Al on Si's site near the interface of SiO2 on Si3N4, 1.1 Å into the amorphous SiO2 from interface 2, at a site bonded to 1 N + 3 O / HISS (remark: one site in one model; shallow levels aren't counted) / stable charge state at the VBM of amorphous Si3N4 0.00 e / stable charge state with the Fermi level at the conduction band minimum of a-Si3N4 -1 e